Calculated properties

When fluorine transfer from adsorbed Al(CH₃CH(CH₂)CH₃)F to the Al-terminated Al₃Ti(110) surface leaving adsorbed Al(CH₃CH(CH₂)CH₃) is calculated with r2SCAN+rVV10//rev-vdW-DF2 (remark: the same calculation in rev-vdW-DF2 missed its lab check), the reaction barrier measured from the adsorbed reactant is 0.60 eV.
When a vacuum-separated ZrO₂ (101) slab containing 8 cation planes and constructed from the non-centrosymmetric orthorhombic structure (space group Pca2_1) ([001] polar axis, 1×2 in-plane cell, 1 F⁻ per 74 Å² cell added to the positive side, each paired with one F replacing O on the negative side) is calculated with r2SCAN+rVV10 (remark: not checked against measurements), the cation interlayer relaxation Δd_7,8 vs. bulk (counted from the P+ surface) is -10.6 %.